formula & symmetry & case & theory & result \\
\hline
MoTi$_4$HfSi$_4$ & P4/m, tetragonal & under uniaxial strain of -2.4% in the [110] direction & PBEsol+DMFT & largest lasting moment of a d shell in the paramagnet 0.085 μB; largest instantaneous moment of a d shell 1.754 μB; mass enhancement of the quasiparticles 1.108 \\
WNbTe4 & Cmm2, No. 35 & - & PBEsol+DMFT & largest lasting moment of a d shell in the paramagnet 0.166 μB; largest instantaneous moment of a d shell 1.743 μB; mass enhancement of the quasiparticles 1.059 \\
MgTiCl6 & P-3 & - & PBEsol+DMFT & largest lasting moment of a d shell in the paramagnet 0.000 μB; largest instantaneous moment of a d shell 1.322 μB \\
LaFe4Al8 & I4/mmm & -2.25% biaxial strain in the (001) plane & PBEsol+DMFT & largest lasting moment of a d shell in the paramagnet 0.970 μB; largest instantaneous moment of a d shell 1.910 μB; mass enhancement of the quasiparticles 2.455 \\
V$_3$WS$_4$Te$_4$ & P$\bar{6}$m2, hexagonal & - & PBEsol+DMFT & largest lasting moment of a d shell in the paramagnet 0.798 μB; largest instantaneous moment of a d shell 2.026 μB; mass enhancement of the quasiparticles 1.565 \\
Ir$_2$Ti & Fd$\bar{3}$m, cubic & - & PBEsol+DMFT & largest lasting moment of a d shell in the paramagnet 0.230 μB; largest instantaneous moment of a d shell 1.629 μB; mass enhancement of the quasiparticles 1.132 \\
GaAgTi & P6$_3$/mmc, hexagonal & +0.5% isotropic strain within the (0001) plane & PBEsol+DMFT & largest lasting moment of a d shell in the paramagnet 0.427 μB; largest instantaneous moment of a d shell 1.717 μB; mass enhancement of the quasiparticles 1.352 \\
CaRuC & P4/nmm & - & PBEsol+DMFT & largest lasting moment of a d shell in the paramagnet 0.036 μB; largest instantaneous moment of a d shell 1.485 μB; mass enhancement of the quasiparticles 1.048 \\